Within DFT (r2SCAN), Mo2TcGe3Si3 [Cmme] is found to have a modulus of elasticity in shear of 130 GPa and a Young's modulus (Y) of 315 GPa.
Sn3Na2ON2 [Cm] was studied in r²SCAN+rVV10, where its modulus of elasticity in shear equals 20 GPa and its Young's modulus (Y) equals 53 GPa.
Within r²SCAN+rVV10, AlLiSiTe4 [I-4] is found to have a modulus of elasticity in shear of 12 GPa and a Young's modulus (Y) of 30 GPa.
Pd4Na [I4/m] was studied in DFT (r2SCAN), where its modulus of elasticity in shear equals 42 GPa and its Young's modulus (Y) equals 114 GPa.
Within r²SCAN+rVV10, TcIn30CdSe40S8 [P1] is found to have a modulus of elasticity in shear of 22 GPa and a Young's modulus (Y) of 55 GPa.
Within DFT (r2SCAN), Be2MgF6 [C2] is found to have a modulus of elasticity in shear of 8 GPa and a Young's modulus (Y) of 20 GPa.
Within r²SCAN+D4, AuLa6Te5 [P-3m1] is found to have a modulus of elasticity in shear of 22 GPa and a Young's modulus (Y) of 58 GPa.
Cu21W11Se4S40 [C2] was studied in DFT (r2SCAN), where its modulus of elasticity in shear equals 15 GPa and its Young's modulus (Y) equals 36 GPa.